| Crystal | Symmetry | Case | Theory | Surface energy σ [J/m2] |
|---|---|---|---|---|
| hcp Hf | P63/mmc | (0001) surface | DFT (PBE) | 1.7 |
| Zr3Cd | P4/mmm | (001) slab | DFT (r2SCAN) | 1.4 |